Computed values

crystal	symmetry	case	method	remark	result
monoclinic Mg(NH3)2Cl2 (magnesium chloride diammoniate)	C2/m	substitutional oxygen impurity at the nitrogen site (O_N), in equilibrium with the phases into which the crystal would decompose	r2SCAN+rVV10 with HSE06 band edges	The perfect crystal gains by a distortion that a defect or a carrier set off in another calculation, so it is probably unstable at 0 K, and these numbers are for the undistorted form	formation energy with Fermi level at valence band top (charge +1) -0.88 eV; formation energy with Fermi level at valence band top (charge 0) 3.26 eV; formation energy with Fermi level at valence band top (charge -1) 6.18 eV
tetragonal ZrBa3S5	I4/mcm	(112) surface plane, terminated by half a plane of Ba4S2, with 2 S beneath	r2SCAN+rVV10	-	outer atoms move out from slab middle (S) -0.09 Å